DFT (r2SCAN) run on HfZrCoCu (space group Amm2) (remark: elastically unstable) finished: density = 9.76 g/cm³
DFT (r2SCAN) run on VCoNiZn (space group P4mm) (remark: elastically unstable) finished: density = 8.20 g/cm³
r2SCAN+rVV10 run on Mo3Te4S2 (space group P3m1) finished: density = 6.76 g/cm³
r2SCAN+rVV10 run on C5H9Br4FeN2 (space group P2_1) finished: density = 2.58 g/cm³